DFT results

* cubic trilithium antimonide: PBE formation energy -0.6 eV/atom
* trigonal TiMoSSe3 (P3m1): GFN1-xTB (tight binding) (remark: doubtful: it relaxed to a cell whose proportions differ from the given one's by over 8%) average DOS within approximately ±0.4 eV of the Fermi level 0.533 states/eV per atom
* orthorhombic Sr2CuO3 (distrontium copper trioxide) (Immm), (010) surface plane, 8.0 Å slab: PBE+D3(BJ) ionization energy 3.6 eV
* Sb2Te3 (R-3m), sheet, 3 layers: revPBE+D3(BJ) calculated minimum direct energy gap 0.250 eV
* rhombohedral AgAl (R-3m), (10-11) surface plane, 5.1 Å slab: PBE work function Φ 4.3 eV
* HfZrSiGe (Pmn21): AM05 calculated bandgap energy 0.0 eV
* anhydrite (anhydrous calcium sulfate) (Cmcm), (100) surface plane, 7.0 Å slab: r²SCAN ionization energy 7.8 eV
* rhombohedral GaTe (gallium monotelluride) (R3m), two-dimensional crystal, 2 ML: rSCAN electron effective mass 0.27 m_0